First-principles data

Crystal & Symmetry & Theory & Remark & Energy of mixing from Al2O3 and Ga2O3 in the R3m structure [meV/atom] \\
\hline
GaAlO₃ & Pm, monoclinic & rSCAN & doubtful: it includes the strain energy of another functional's geometry & 8.578 \\